Computed values

Task: estimate the transition-state theory on HSE06-D3(BJ)//r²SCAN+rVV10 result for (1,3-cyclohexadiene)(p-cymene)ruthenium adsorbed on a full inhibitor layer of bis(dimethylamino)dimethylsilane (bound by SiMe2(NMe2)2 + H* → SiC4H12N* + C2H7N; 2.1 per nm²), less one molecule per cell, on a-SiO2 slab with 4.1 surface OH per nm² (simulation cell cross-section 1.45 nm²) (remark: not checked against measurements; one patch of a glass that a learned potential made; the reference layer relaxed to a lower form; the slab has a lower form; with estimated vibrations).
Answer: Arrhenius activation energy Ea,des for desorption of the intact molecule, T = 250 °C 0.92 eV, log10 k_des (k_des in s⁻¹) for desorption of the intact molecule at 150 °C 7.9, log10 k_des (k_des in s⁻¹) for desorption of the intact molecule at 250 °C 10.0 and log10 k_des (k_des in s⁻¹) for desorption of the intact molecule at 350 °C 11.5

Q: What does transition-state theory on r²SCAN+rVV10 give for HfCl4 adsorbed on a full inhibitor layer of methanesulfonic acid (bound by MeSO3H → CH3SO3* + ½ H2; 5.7 per nm²) on pristine Ru(0001) (simulation cell cross-section 1.57 nm²) (remark: not checked against measurements; with estimated vibrations)?
A: The Arrhenius activation energy Ea,des for desorption of the intact molecule, T = 250 °C is 1.48 eV, the log10 of the pre-exponential factor for molecular desorption in s⁻¹ at 250 °C is 17.0, the log10 k_des (k_des in s⁻¹) for desorption of the intact molecule at 150 °C is -0.6, the log10 k_des (k_des in s⁻¹) for desorption of the intact molecule at 250 °C is 2.8 and the log10 k_des (k_des in s⁻¹) for desorption of the intact molecule at 350 °C is 5.0.

Task: estimate the transition-state theory on rev-vdW-DF2//r²SCAN+rVV10 result for H2 adsorbed on β-Si3N4(0001) with 6.0 OH and 6.0 NH per nm², carrying the product of O-H* + Ru(EtCp)2 → O-Ru(EtCp)* + EtCpH (simulation cell cross-section 1.50 nm²) (remark: not checked against measurements; includes a rearrangement of the surface; the slab has a lower form).
Answer: Arrhenius activation energy Ea,des for desorption of the intact molecule, T = 250 °C 0.32 eV, log10 k_des (k_des in s⁻¹) for desorption of the intact molecule at 150 °C 11.4, log10 k_des (k_des in s⁻¹) for desorption of the intact molecule at 250 °C 12.1, log10 k_des (k_des in s⁻¹) for desorption of the intact molecule at 350 °C 12.6 and log10 k_des (k_des in s⁻¹) for desorption of the intact molecule at 450 °C 12.9